NiCu6Ge (P-6m2) by DFT (r2SCAN) → volume 11.7 Å³ per atom
intermetallic Zr6RuRh (I4/mmm), -1.2% biaxial strain in the (001) plane by PET-MAD-S 1.6 (machine-learned potential) → volume 20.2 Å³ per atom
C2H2N2S (Pnma) by r2SCAN+D3(BJ) → volume 14.0 Å³ per atom
Y2Au3Si (yttrium gold silicide) (Pmm2), +0.5% biaxial strain in the (100) plane by DFT (r2SCAN) → volume 21.1 Å³ per atom